Computed values

When F6GaK3 (space group R-3) is calculated with r2SCAN shifted to the HSE06 gap, the energy at which direct absorption first reaches 1 per micrometre is 8.82 eV, the theoretical onset energy in excess of the band gap E_g is 0.36 eV, the energy at which direct absorption first reaches 10 per micrometre is 9.22 eV, the direct-transition absorption coefficient α(589 nm) is 0.00 per μm and the ideal PCE at 0.5 μm absorber thickness (direct transitions only) is 0.0 %. When CuFeGe2Ni (space group Pmma) is calculated with r2SCAN, the V_zz(Fe) is -3.73 ×10²¹ V/m², the EFG asymmetry (Fe) is 0.43, the V_zz(Ni) is 0.46 ×10²¹ V/m², the EFG asymmetry (Ni) is 0.58, the absolute value of the nuclear quadrupole coupling constant of nickel is 1.80 MHz and the Ni NQR frequency ν_NQR (highest line) is 0.946 MHz.